DFT results

low-density amorphous structure of InGaZnO4 at 5.24 grams per cubic centimetre, Zn atom (bonded to 4 O; 3.70 Å from the defect) at interstitial H (charge -1; as a hydroxyl; nearest metals In at 2.6 Å, Zn at 2.6 Å, Ga at 3.0 Å, Ga at 3.0 Å and Ga at 3.1 Å); HSE06 on r2SCAN geometries (remark: such values missed their lab check; a learned potential made the glass; metals trap two of the electrons, and in HSE06 such forms are almost never as stable as charge +1); electric quadrupole interaction constant C_Q(⁶⁷Zn) 25.7 MHz
amorphous In-Ga-Zn-O (In:Ga:Zn = 1:3:6), Zn atom (bonded to 5 O at 1.93 to 2.20 Å), defect-free, quenched sample 1; r²SCAN (remark: such values missed their lab check; a learned potential made the glass); electric quadrupole interaction constant C_Q(⁶⁷Zn) -12.1 MHz; asymmetry ηQ of the quadrupole coupling tensor 0.40
amorphous In-Ga-Zn oxide (In:Ga:Zn = 2:1:3), Zn atom (bonded to 3 O; 3.24 Å from the defect) at interstitial H (charge +1; as a hydroxyl; nearest metals Ga at 2.4 Å, In at 2.6 Å, In at 2.7 Å, In at 2.8 Å and In at 3.1 Å); LAK on r2SCAN geometries (remark: such values missed their lab check; a learned potential made the glass); electric quadrupole interaction constant C_Q(⁶⁷Zn) 55.5 MHz
amorphous In-Zn oxide (In:Zn = 2:1), Zn atom (bonded to 4 O at 1.95 to 2.00 Å), defect-free, quenched sample 2; HSE06 on r2SCAN geometries (remark: such values missed their lab check; a learned potential made the glass); electric quadrupole interaction constant C_Q(⁶⁷Zn) -18.8 MHz
amorphous In-Ga-Zn-O (In:Ga:Zn = 1:1:2), Zn atom (bonded to 4 O; 2.52 Å from the defect) at interstitial H (charge -1; as H on metal; nearest metals Ga at 1.6 Å, Ga at 2.4 Å, In at 2.4 Å, Zn at 2.5 Å and Zn at 3.2 Å); r²SCAN (remark: such values missed their lab check; a learned potential made the glass; usually not the lowest form at this charge); electric quadrupole interaction constant C_Q(⁶⁷Zn) -17.6 MHz; asymmetry ηQ of the quadrupole coupling tensor 0.73
amorphous In-Ga-Zn-O (In:Ga:Zn = 1:1:4), Zn atom (bonded to 4 O at 1.92 to 2.07 Å), defect-free, quenched sample 2; r2SCAN with semicore states (remark: such values missed their lab check; a learned potential made the glass); electric quadrupole interaction constant C_Q(⁶⁷Zn) 27.3 MHz
amorphous In-Ga-Zn oxide (In:Ga:Zn = 2:1:1), Zn atom (bonded to 4 O at 1.88 to 2.06 Å) (the lower in coupling of 2 such), defect-free, quenched sample 3; LAK on r2SCAN geometries (remark: such values missed their lab check; a learned potential made the glass); electric quadrupole interaction constant C_Q(⁶⁷Zn) 20.4 MHz
amorphous In-Ga-Zn-O (In:Ga:Zn = 3:1:2), Zn atom (bonded to 4 O; 3.72 Å from the defect) at an O vacancy (charge 0; the missing O was bonded to 1 In, 1 Ga and 2 Zn; nearest metals Ga at 1.8 Å, Zn at 1.9 Å, Zn at 2.4 Å, In at 2.5 Å and In at 3.4 Å); HSE06 on r2SCAN geometries (remark: such values missed their lab check; a learned potential made the glass); electric quadrupole interaction constant C_Q(⁶⁷Zn) -29.0 MHz